{"compound": "NbTaLi₂O₆", "space_group": "R3, #146", "method": "DFT (PBE)", "remark": "doubtful: it includes the strain energy of another functional's geometry", "enthalpy of formation [eV/atom]": -2.64}
{"compound": "BiSbTe₃", "space_group": "R3m, #160", "method": "r²SCAN+rVV10", "remark": "doubtful: it includes the strain energy of another functional's geometry", "enthalpy of formation [eV/atom]": -0.19}
{"compound": "half-Heusler PdScSb", "method": "DFT (PBEsol)", "enthalpy of formation [eV/atom]": -1.07}
{"compound": "Rh₃Fe₃Si₂Ge", "space_group": "P-6, #174", "method": "SevenNet-l3i5 (machine-learned potential)", "enthalpy of formation [eV/atom]": -0.45}
{"compound": "AlBiS₃", "space_group": "P3m1, #156", "system": "nanosheet, 1 layer", "method": "DFT-LDA", "enthalpy of formation [eV/atom]": -0.67}
{"compound": "HgMg₅STe₃Se₂", "space_group": "Cm, #8", "method": "DFT (PBEsol)", "enthalpy of formation [eV/atom]": -0.88}
{"compound": "SnGeSSe", "space_group": "R3m", "method": "DFT (PBEsol)", "remark": "doubtful: it relaxed to a cell whose proportions differ from the given one's by over 8%", "enthalpy of formation [eV/atom]": -0.35}
{"compound": "SiC2O6", "space_group": "C222", "method": "DFT (PBEsol)", "enthalpy of formation [eV/atom]": -1.42}
{"compound": "CdPbTe₂O₆", "space_group": "Pm, #6", "method": "DFT (PBEsol)", "enthalpy of formation [eV/atom]": -1.10}
{"compound": "SbSI (antimony sulfide iodide)", "space_group": "Pnma, #62", "method": "PBE+D3(BJ)", "enthalpy of formation [eV/atom]": -0.54, "experiment": "SbSI (phase not stated): formation enthalpy -0.367 eV/atom (vapour pressure measurement)"}
{"compound": "MoSi2-type CuHf₂", "method": "DFT-LDA", "enthalpy of formation [eV/atom]": -0.17}
{"compound": "HfPtS2Se2", "space_group": "Pm", "system": "sheet, 1 layer", "method": "rev-vdW-DF2", "enthalpy of formation [eV/atom]": -0.84}
{"compound": "CuPtTeS", "space_group": "I-4m2, #119", "method": "LAK", "remark": "doubtful: it includes the strain energy of another functional's geometry", "enthalpy of formation [eV/atom]": -0.02}
{"compound": "1T-titanium diselenide", "system": "nanosheet, 1 layer", "method": "DFT (PBE)", "remark": "doubtful: it includes the strain energy of another functional's geometry", "enthalpy of formation [eV/atom]": -1.12}
{"compound": "BaSeS", "space_group": "Cc, #9", "method": "DFT-LDA", "enthalpy of formation [eV/atom]": -1.47}
{"compound": "Ni₆Pt₂Co₆FeMn", "space_group": "I-42m, #121", "method": "DFT (PBEsol)", "enthalpy of formation [eV/atom]": -0.02}
{"compound": "Ru₃Co", "space_group": "Pm-3m, #221", "method": "AM05", "remark": "doubtful: it includes the strain energy of another functional's geometry", "enthalpy of formation [eV/atom]": 0.15}
{"compound": "MnP-type palladium monogermanide", "method": "optB88-vdW", "enthalpy of formation [eV/atom]": -0.34}
{"compound": "rock-salt AgCl", "space_group": "Fm-3m", "method": "RPBE", "remark": "doubtful: it includes the strain energy of another functional's geometry", "enthalpy of formation [eV/atom]": -0.40, "experiment": "formation enthalpy -127.07 kJ/mol (298.15 K)"}
{"compound": "Au₂K₆Si₅Ge₃", "space_group": "Pm, #6", "method": "WC", "remark": "doubtful: it includes the strain energy of another functional's geometry", "enthalpy of formation [eV/atom]": -0.19}
{"compound": "FeLaSi", "space_group": "P4/nmm, #129", "method": "PET-OMat-S (machine-learned potential)", "enthalpy of formation [eV/atom]": -0.58}
{"compound": "K2AgNbS4", "space_group": "Fddd", "method": "r2SCAN meta-GGA", "enthalpy of formation [eV/atom]": -1.19}
{"compound": "Si₃GeSn₂", "space_group": "P3m1, #156", "method": "MACE-MPA-0 (machine-learned potential)", "enthalpy of formation [eV/atom]": 0.12}
{"compound": "NbV₂Te₆", "space_group": "C2/m, #12", "method": "revPBE", "remark": "doubtful: it includes the strain energy of another functional's geometry", "enthalpy of formation [eV/atom]": -0.35}